amorphous InGaZnO4 of low density (5.53 g/cm³), O atom (neighbours Ga at 1.85 Å (which has 4 O), Zn at 1.94 Å (5 O), In at 2.13 Å (6 O)), defect-free, quenched sample 1, 1 eV broadening, energy scale calibrated to ZnO's measured peak | LAK with a full core hole on r2SCAN geometries (remark: not checked against measurements; a learned potential made the glass) | peak cross-section of the O K-edge absorption (1st of 2 peaks): 0.94 Mb | peak cross-section of the O K-edge absorption (2nd of 2 peaks): 0.82 Mb